Computed values

At the OFR2 level, Ta2GaC MAX phase (P6_3/mmc, #194) shows a density of states within about 0.4 eV of the Fermi level of 0.358 states/eV per atom.

At the HSE12 level, Cd4TeSe2S (Cm, #8) shows a computed band gap of 1.73 eV.

According to DFT (PBEsol), Bi_Ge in La3PdGa3Ge2 (P-62m, #189) (25% Bi doping) has a density of states within about 0.4 eV of the Fermi level of 0.469 states/eV per atom.

At the vdW-DF2 level, the RhCo5Ni2 (100) surface (Pmmn, #59) (10.1-Å-thick slab) shows a work function of 4.97 eV.

At the r2SCAN-L level, Ag_Si in Ta2Si (I4/mcm, #140) (substitution level 1/8) shows a density of states within about 0.4 eV of the Fermi level of 0.595 states/eV per atom.

At the HISS level, the Ba8Pt3Pd2 (110) surface (C2/m, #12) (22.9-Å-thick slab) shows a computed band gap of 0.00 eV.

At the PET-OMAD-S (machine-learned potential) level, Mg5YAg6 (P2/m, #10) shows a shear modulus (Hill average) of 23.02 GPa, a Young's modulus (Hill average) of 61.88 GPa and a Poisson's ratio (Hill average) of 0.344.

At the MS-B86bl level, Ag3CuF8 (R-3m, #166) (remark: doubtful: the run may have ended in a false, metastable or unconverged electronic or spin state) shows a computed widest gap near the Fermi level of 2.492 eV.